Calculations on a surface Hf atom (bonded to 6 O, and to N of the adsorbate; 1.5 Å below the adsorbate-free surface's top heavy atom; one of 2 alike) beside intact adsorbed SiH2(NEt2)2 on hydroxylated monoclinic HfO2(-111), with 2.3 terminal OH and 2.3 bridging OH per nm² (coverage 0.57 per nm²) with PBEsol ΔSCF on r2SCAN+rVV10 geometries (remark: its lab check passed, but had no case like this; its calibration, in a metal, may not carry over; less sure for a transition metal in a compound) yield a Hf 4f7/2 BE (vs. E_vac of the adsorbate-free surface, one-point calibration to experiment) of 21.00 eV.